| Formula | Space group | System | Functional | Remark | Surface energy σ [J/m²] |
|---|---|---|---|---|---|
| monoclinic La6C2N | C2/m, No. 12 | (0 1 0) surface, thickness t = 7.3 Å | HSE06 | doubtful: it includes the strain energy of another functional's geometry | 0.75 |
| tetragonal AgCu4 | P4/nmm, No. 129 | (1 0 1) surface, thickness t = 10.7 Å | PBEsol | - | 1.65 |
| tetragonal Ti3Cu2 | I4/mmm, No. 139 | (1 1 0) surface, thickness t = 6.5 Å | PET-MAD-S 1.6 (machine-learned potential) | - | 2.05 |
| HfZr4Zn | P4/mmm | (110) surface, 6.6 Å film | BEEF-vdW | doubtful: it includes the strain energy of another functional's geometry | 1.60 |
| tetragonal TaMoN | P4/nmm, No. 129 | (1 1 0) surface, thickness t = 6.5 Å | r2SCAN | - | 2.59 |
| IrRhNi2 | I-4m2 | (100) surface, 3.6 Å film | r2SCAN | - | 2.65 |
| tetragonal VW4Si3 | I4/mcm, No. 140 | (1 0 1) surface, thickness t = 4.3 Å | HISS | doubtful: it includes the strain energy of another functional's geometry | 2.44 |
| Ti2AgAl3 | Cmmm | (010) surface, 12.4 Å film | EAM (force field) | - | 1.28 |
| orthorhombic YPt2Si | Pnma, No. 62 | (1 0 0) surface, thickness t = 7.3 Å | LDA | doubtful: it includes the strain energy of another functional's geometry | 2.10 |
| orthorhombic BeZnTe2 | Pna21, No. 33 | (0 1 0) surface, thickness t = 8.2 Å | HSE12 | doubtful: it includes the strain energy of another functional's geometry | 0.30 |
| tetragonal Cr4Ga | I4/m, No. 87 | (1 1 0) surface, thickness t = 9.0 Å | LDA | doubtful: it includes the strain energy of another functional's geometry | 3.86 |
| Sc4Ru3Si | P4/mmm | (110) surface, 4.6 Å film | r2SCAN+SOC | doubtful: it includes the strain energy of another functional's geometry | 1.84 |
| tetragonal SrAu2Sn2 | P4/nmm, No. 129 | (1 0 0) surface, thickness t = 7.0 Å | PBEsol | - | 0.77 |
| orthorhombic GaO | Imm2, No. 44 | (1 1 0) surface, thickness t = 8.6 Å | r2SCAN+rVV10 | doubtful: it includes the strain energy of another functional's geometry | 2.22 |
| monoclinic Ni3Ge4 | C2/m, No. 12 | (0 0 1) surface, thickness t = 4.7 Å | HSE06 | doubtful: it includes the strain energy of another functional's geometry | 1.19 |
| Ru2CoNi | R-3m | (11-20) surface, 7.8 Å film | HSE06 | doubtful: it includes the strain energy of another functional's geometry | 2.25 |